Computed values

Gd2MnFeSi2 (space group P-4m2)
functional: PBEsol
crystallographic density D_x: 7.551 g/cm³
average nearest-neighbour interatomic distance: 2.542 angstrom
lattice parameter a: 3.973 angstrom
unit-cell parameter c: 6.708 angstrom
average of the 8 shortest interatomic distances from the Gd site: 2.937 angstrom

PbSi7C8 (space group P3m1), at 5 GPa
functional: PET-OMat-S (machine-learned potential)
remark: without LO-TO splitting
ω_max(Γ): 920 cm^-1